Task: estimate the r2SCAN+rVV10 with HSE06 band edges result for the Ta5B6(111)/LaSeF(10-10) contact (remark: this method failed a lab check: a barrier's change between two metals on one substrate).
Answer: electron barrier 0.60 eV and hole barrier 1.85 eV

Task: estimate the r2SCAN with hybrid band edges result for amorphous Sc2O3 on InGaSb2 (remark: a learned potential made the glass; this method failed its lab check).
Answer: electron barrier 2.863 eV and hole barrier 2.794 eV

Q: What does r2SCAN with HSE06 band edges give for VSi2 on Si(111), with segregated S (remark: this method failed its lab check)?
A: The electron barrier is 0.40 eV and the hole barrier is 0.72 eV.

Q: What does r2SCAN with HSE06 band edges give for the ZrN/InGaP2(110) metal-semiconductor junction (remark: this method failed a lab check: a barrier's change between two contacts on one III–V crystal; this method failed a lab check: a barrier's change between two nitrides or other such compounds on Si or Ge)?
A: The electron barrier is 0.55 eV and the hole barrier is 1.18 eV.

Task: estimate the r2SCAN+rVV10 with HSE06 band edges result for the TiAl(110)/Ga2AsP(100) [zincblende (110)] contact (remark: this method failed a lab check: a barrier's change between two metals on one substrate).
Answer: electron barrier 1.01 eV and hole barrier 0.75 eV

Task: estimate the r2SCAN+rVV10 with HSE06 band edges result for Pm-3m ScAl3(111) on Cmc21 Ge2ON2(100) (remark: this method failed a lab check: a barrier's change between two metals on one substrate).
Answer: electron barrier 1.21 eV and hole barrier 3.25 eV

Q: What does r2SCAN+rVV10 with HSE06 band edges give for ML MoSSe (Se side down)/Pd(100) (remark: this method failed a lab check: a barrier's change between two contacts, against spectra)?
A: The electron barrier is 1.135 eV and the hole barrier is 0.812 eV.

Task: estimate the r2SCAN+rVV10 with HSE06 band edges result for the wurtzite-type BeO(11−20)/Sb(0001) interface.
Answer: electron barrier 5.56 eV

Task: estimate the r2SCAN+rVV10 with HSE06 band edges result for the hexagonal La(0001)/BaPdS2(110) contact (remark: this method failed a lab check: a barrier's change between two metals on one substrate).
Answer: electron barrier -0.26 eV and hole barrier 1.46 eV

Q: What does r2SCAN+rVV10 with HSE06 band edges give for the Nb5B6(010)/GaP(110) contact (remark: this method failed a lab check: a barrier's change between two metals on one substrate)?
A: The electron barrier is 1.47 eV and the hole barrier is 0.75 eV.

Task: estimate the r2SCAN with HSE06 band edges result for the ScGa3/Si(111) metal-semiconductor junction (remark: this method failed its lab check).
Answer: electron barrier 0.49 eV and hole barrier 0.63 eV

Task: estimate the r2SCAN with HSE06 band edges result for MgIr2 on GaN(0001) (remark: this method failed its lab check).
Answer: electron barrier 0.00 eV and hole barrier 3.16 eV

Q: What does DFT-r2SCAN give for (010)-oriented TiSi contact on (110)-oriented silicon, with antimony substituted for silicon at the interface (1.59×10¹⁴ per cm²) (remark: an idealized interface; this method failed its lab check)?
A: The electron barrier is 0.28 eV and the hole barrier is 0.50 eV.

Task: estimate the r2SCAN with HSE06 band edges result for the Ti3Ga/AlN(0001) metal-semiconductor junction (remark: this method failed its lab check).
Answer: electron barrier 2.60 eV and hole barrier 3.01 eV

Q: What does r2SCAN with HSE06 band edges give for the Be/CdS(0001) metal-semiconductor junction (remark: this method failed a lab check: a barrier's change between two contacts on one III–V crystal; this method failed a lab check: a barrier's change between two nitrides or other such compounds on Si or Ge)?
A: The electron barrier is -0.22 eV and the hole barrier is 2.39 eV.

Q: What does r2SCAN with HSE06 band edges give for the PtSi/Si(001) metal-semiconductor junction, with La segregated at the interface (remark: this method failed its lab check)?
A: The electron barrier is 0.34 eV and the hole barrier is 0.78 eV.

Q: What does r2SCAN+rVV10 with HSE06 band edges give for the Sc2C(01-11)/BaS3(100) contact (remark: this method failed a lab check: a barrier's change between two metals on one substrate)?
A: The electron barrier is 1.14 eV and the hole barrier is 1.31 eV.

Task: estimate the DFT-r2SCAN result for Ga-for-Si substitution at the C49-TiSi2(021)//Si(110) interface (1.19×10¹⁴ per cm²) (remark: an idealized interface; this method failed its lab check).
Answer: electron barrier 0.52 eV and hole barrier 0.26 eV

Q: What does r2SCAN+rVV10 with HSE06 band edges give for the Au(111)/MgF2(100) contact (remark: this method failed a lab check: a barrier's change between two metals on one substrate)?
A: The electron barrier is 3.39 eV and the hole barrier is 6.24 eV.

Q: What does r2SCAN with hybrid band edges give for amorphous Ca0.7Sc0.3O1.15/4H-SiC (remark: a learned potential made the glass; this method failed a lab check: barrier for electrons)?
A: The electron barrier is -0.74 eV.

Q: What does r2SCAN+rVV10 with HSE06 band edges give for the rock salt-type KBr(001)/Zn(0001) interface?
A: The electron barrier is 2.76 eV.

Q: What does r2SCAN+rVV10 with HSE06 band edges give for monolayer SnS on Rh(100) (remark: the sheet didn't stay whole; this method failed a lab check: a barrier's change between two contacts, against spectra)?
A: The electron barrier is 0.576 eV and the hole barrier is 1.562 eV.

Q: What does r2SCAN with HSE06 band edges give for the Ir2Si/F-terminated diamond(001) metal-semiconductor junction (remark: this method failed its lab check)?
A: The electron barrier is 1.95 eV and the hole barrier is 3.35 eV.

Task: estimate the r2SCAN+rVV10 with HSE06 band edges result for Pm-3m SmRh(110) on F-43m BeS(110) (remark: this method failed a lab check: a barrier's change between two metals on one substrate; 4f levels left out).
Answer: electron barrier 0.97 eV and hole barrier 3.10 eV